DFT results

Formula  Symmetry  System  Method  Remark  Result
zircon (ZrSiO4)  -  nearest-neighbor V_{Zr}–F_{O} pair, lowest-energy configuration for each charge state  HSE06 hybrid DFT  not checked against measurements  transition level above the valence band top at a hydrostatic volume change of -1.5% (-1/-3) 1.941 eV; transition level above the valence band top at a hydrostatic volume change of +1.5% (-1/-3) 1.837 eV; transition level above the valence band top at -2% biaxial strain in the (001) plane (-1/-3) 1.976 eV; transition level above the valence band top at +2% biaxial strain in the (001) plane (-1/-3) 1.825 eV; transition level above the valence band top at -1% strain under uniaxial stress along [100] in the most favourable orientation (-1/-3) 1.931 eV; transition level above the valence band top at +1% strain under uniaxial stress along [100] in the most favourable orientation (-1/-3) 1.894 eV
2H-AlN  -  nearest-neighbor Be_{Al}–Be_{Al} pair, lowest-energy configuration for each charge state  HSE06 hybrid DFT  the pair may not be bound; its two charges lie on unlike sites or axes; not checked against measurements  transition level above the valence band top at a hydrostatic volume change of -1.5% (-1/-2) 1.835 eV; transition level above the valence band top at a hydrostatic volume change of +1.5% (-1/-2) 1.889 eV; transition level above the valence band top at -2% biaxial strain in the (001) plane (-1/-2) 2.094 eV; transition level above the valence band top at +2% biaxial strain in the (001) plane (-1/-2) 1.590 eV; transition level above the valence band top at -1% strain under uniaxial stress along [100] in the most favourable orientation (-1/-2) 1.908 eV; transition level above the valence band top at +1% strain under uniaxial stress along [100] in the most favourable orientation (-1/-2) 1.809 eV
HfZrO4  Pc  La on Zr's site next to N on O's site, an ordered alloy, in its lowest form at each charge  HSE06 hybrid DFT  the supercell may bias an open shell's anisotropy; its two charges lie on unlike sites or axes; a charge isn't stable at this strain; not checked against measurements  transition level above the valence band top at a hydrostatic volume change of -1.5% (+1/0) 1.834 eV; transition level above the valence band top at -1% strain under uniaxial stress along [100] (+1/0) 1.882 eV
corundum (Al2O3)  -  nearest-neighbor La_{Al}–Ge_{Al} pair, lowest-energy configuration for each charge state  HSE06 hybrid DFT  its two charges lie on unlike sites or axes; not checked against measurements  transition level above the valence band top at a hydrostatic volume change of -1.5% (+1/-1) 5.793 eV; transition level above the valence band top at a hydrostatic volume change of +1.5% (+1/-1) 5.556 eV; transition level above the valence band top at -2% biaxial strain in the (001) plane (+1/-1) 5.973 eV; transition level above the valence band top at +2% biaxial strain in the (001) plane (+1/-1) 5.161 eV; transition level above the valence band top at -1% strain under uniaxial stress along [100] in the most favourable orientation (+1/-1) 5.709 eV; transition level above the valence band top at +1% strain under uniaxial stress along [100] in the most favourable orientation (+1/-1) 5.570 eV
hexagonal La2O3  P-3m1  Sr on La's site next to a vacancy of O, in its lowest form at each charge  HSE06 hybrid DFT  the supercell may bias an open shell's anisotropy; its two charges lie on unlike sites or axes; not checked against measurements  transition level above the valence band top at a hydrostatic volume change of -1.5% (+1/0) 3.913 eV; transition level above the valence band top at a hydrostatic volume change of +1.5% (+1/0) 3.825 eV; transition level above the valence band top at -2% biaxial strain in the (001) plane (+1/0) 4.008 eV; transition level above the valence band top at +2% biaxial strain in the (001) plane (+1/0) 3.702 eV; transition level above the valence band top at -1% strain under uniaxial stress along [100] in the most favourable orientation (+1/0) 3.847 eV; transition level above the valence band top at +1% strain under uniaxial stress along [100] in the most favourable orientation (+1/0) 3.836 eV
HfO2  Pca21  Al on Hf's site next to Y on Hf's site, in its lowest form at each charge  HSE06 hybrid DFT  its two charges lie on unlike sites or axes; not checked against measurements  transition level above the valence band top at a hydrostatic volume change of -1.5% (0/-2) 1.467 eV; transition level above the valence band top at a hydrostatic volume change of +1.5% (0/-2) 1.505 eV; transition level above the valence band top at -2% biaxial strain in the (001) plane (0/-2) 1.433 eV; transition level above the valence band top at -1% strain under uniaxial stress along [100] (0/-2) 1.482 eV; transition level above the valence band top at +1% strain under uniaxial stress along [100] (0/-2) 1.488 eV
diamond cubic Si  -  nearest-neighbor N_{i}–Sb_{Si} pair, lowest-energy configuration for each charge state  HSE06 hybrid DFT  -  transition level above the valence band top at a hydrostatic volume change of -1.5% (+1/0) 0.433 eV; transition level above the valence band top at a hydrostatic volume change of +1.5% (+1/0) 0.400 eV; transition level above the valence band top at -2% biaxial strain in the (001) plane in the most favourable orientation (+1/0) 0.591 eV; transition level above the valence band top at +2% biaxial strain in the (001) plane in the most favourable orientation (+1/0) 0.329 eV; transition level above the valence band top at -1% strain under uniaxial stress along [110] in the most favourable orientation (+1/0) 0.440 eV; transition level above the valence band top at +1% strain under uniaxial stress along [110] in the most favourable orientation (+1/0) 0.361 eV